| Formula | Space group | Case | Functional | Result |
|---|---|---|---|---|
| ordered InP$_{0.5}$Sb$_{0.5}$ | R3m | - | RPBE | N(E) within ~0.2 eV of E$_{F}$ 0.051 states/eV per atom |
| YPt$_{2}$Si$_{2}$ | P4/nmm | - | rev-vdW-DF2 | N(E) within ~0.2 eV of E$_{F}$ 0.495 states/eV per atom |
| In$_{6}$Sn | C2/m | (100)-oriented surface, film thickness 11.2 Å | revPBE | N(E) within ~0.2 eV of E$_{F}$ 0.573 states/eV per atom |
| nickel disilicide | P-3m1 | - | PBEsol | N(E) within ~0.2 eV of E$_{F}$ 0.291 states/eV per atom; ⟨v$_{F}$⟩ 9.777 10⁵ m/s |
| fcc elemental tin | - | (111)-oriented surface, film thickness 16.4 Å | PBE | N(E) within ~0.2 eV of E$_{F}$ 0.580 states/eV per atom |
| hcp iridium | P6$_{3}$/mmc | (0001)-oriented surface, film thickness 11.1 Å | vdW-DF-C09 | N(E) within ~0.2 eV of E$_{F}$ 1.123 states/eV per atom |
| TiMoC$_{2}$ | R-3m | (11-20)-oriented surface, film thickness 4.5 Å | WC | N(E) within ~0.2 eV of E$_{F}$ 0.411 states/eV per atom |
| MnP-type iridium monosilicide | Pnma | (001)-oriented surface, film thickness 6.3 Å | PBEsol | N(E) within ~0.2 eV of E$_{F}$ 0.435 states/eV per atom |